Simulation summary

Q: What does GGA-PBE give for the (010) face of orthorhombic PdNiSi2 (#26) (slab thickness = 17.5 Å)?
A: The density of states within about 0.2 eV of the Fermi level is 0.412 states/eV per atom.

Q: What does optB88-vdW give for NiCu (P-6m2) (remark: doubtful)?
A: The density of states within about 0.2 eV of the Fermi level is 0.799 states/eV per atom, the spin polarisation near the Fermi level is -15.40 % and the largest spin moment on one atom is 0.124 μB.

Q: What does GGA-PBEsol give for RhCo (R-3m)?
A: The density of states within about 0.2 eV of the Fermi level is 1.550 states/eV per atom, the mean Fermi velocity is 3.548 10⁵ m/s, the spin polarisation near the Fermi level is -15.93 % and the largest spin moment on one atom is 1.724 μB.

Q: What does WC give for the (11-20) face of trigonal NbVN2 (#156) (slab thickness = 9.3 Å)?
A: The density of states within about 0.2 eV of the Fermi level is 0.752 states/eV per atom.

Task: estimate the rVV10 result for a free-standing 2D crystal of 1T-FeI2 (layer count 1).
Answer: density of states within about 0.2 eV of the Fermi level 1.139 states/eV per atom, spin polarisation near the Fermi level -97.62 % and largest spin moment on one atom 3.383 μB

Q: What does GGA-PBEsol give for a (110) slab of AuCu (≈10-Å-thick layer) (remark: doubtful)?
A: The density of states within about 0.2 eV of the Fermi level is 0.368 states/eV per atom.

Q: What does LDA give for a (0001) film of VSi2 (about 11 Å thick, with Mo for the outermost V) (remark: doubtful)?
A: The density of states within about 0.2 eV of the Fermi level is 0.593 states/eV per atom.

Q: What does LDA give for the (11-20) face of EuGe2-type CaSi2 (slab thickness = 5.8 Å)?
A: The density of states within about 0.2 eV of the Fermi level is 0.488 states/eV per atom.

Task: estimate the GGA-PBE result for the (100) face of monoclinic TaWGe2Si2 (#12) (slab thickness = 4.1 Å).
Answer: density of states within about 0.2 eV of the Fermi level 0.877 states/eV per atom

Task: estimate the GGA-PBE result for the (110) face of tetragonal Nb2Cr2CN (#99) (slab thickness = 8.6 Å) (remark: doubtful).
Answer: density of states within about 0.2 eV of the Fermi level 0.621 states/eV per atom

Task: estimate the GGA-PBE result for the (010) face of orthorhombic HfZr2N3 (#59) (slab thickness = 9.2 Å) (remark: doubtful).
Answer: density of states within about 0.2 eV of the Fermi level 0.416 states/eV per atom

Q: What does r²SCAN give for the (010) face of orthorhombic TiTaAl4 (#38) (slab thickness = 5.8 Å)?
A: The density of states within about 0.2 eV of the Fermi level is 0.533 states/eV per atom.

Task: estimate the r²SCAN result for the (0001) face of C40 TaGe2 (slab thickness = 4.5 Å).
Answer: density of states within about 0.2 eV of the Fermi level 0.577 states/eV per atom

Q: What does r²SCAN give for the (100) face of monoclinic ordered TiSi0.5Ge1.5 (#5) (slab thickness = 6.5 Å)?
A: The density of states within about 0.2 eV of the Fermi level is 0.608 states/eV per atom.

Task: estimate the GGA-PBEsol result for the (110) face of orthorhombic ordered Ba0.5Ca0.5Si2 (#20) (slab thickness = 13.0 Å).
Answer: density of states within about 0.2 eV of the Fermi level 0.339 states/eV per atom

Q: What does GGA-PBE give for the (100) surface of AgCu2Sn (Pmn21) (6.7 Å film)?
A: The density of states within about 0.2 eV of the Fermi level is 0.365 states/eV per atom.

Task: estimate the GGA-PBE result for the (100) face of monoclinic PdAg2 (#12) (slab thickness = 8.5 Å) (remark: doubtful).
Answer: density of states within about 0.2 eV of the Fermi level 0.280 states/eV per atom

Task: estimate the GGA-PBEsol result for the (100) face of orthorhombic VGeO4 (#65) (slab thickness = 9.5 Å).
Answer: density of states within about 0.2 eV of the Fermi level 0.301 states/eV per atom, spin polarisation near the Fermi level 84.01 % and largest spin moment on one atom 0.742 μB

Task: estimate the optB86b-vdW result for Si3GeSn2 (Imm2).
Answer: density of states within about 0.2 eV of the Fermi level 0.070 states/eV per atom

Q: What does GGA-PBEsol give for the (001) surface of Fe (Fm-3m) (5.1 Å film) (remark: doubtful)?
A: The density of states within about 0.2 eV of the Fermi level is 2.627 states/eV per atom.

Q: What does GGA-PBEsol give for the (110) face of tetragonal TiRuNiAl (#99) (slab thickness = 8.6 Å)?
A: The density of states within about 0.2 eV of the Fermi level is 0.487 states/eV per atom.

Q: What does GGA-PBE give for the (100) surface of CoNi2Si6 (Immm) (5.7 Å film) (remark: doubtful)?
A: The density of states within about 0.2 eV of the Fermi level is 0.534 states/eV per atom.

Q: What does GGA-PBE give for the (110) face of orthorhombic IrNi2Au (#47) (slab thickness = 4.3 Å)?
A: The density of states within about 0.2 eV of the Fermi level is 1.474 states/eV per atom, the spin polarisation near the Fermi level is -23.36 % and the largest spin moment on one atom is 0.718 μB.

Task: estimate the LDA result for HfPtGe2 (Pmn21).
Answer: density of states within about 0.2 eV of the Fermi level 0.367 states/eV per atom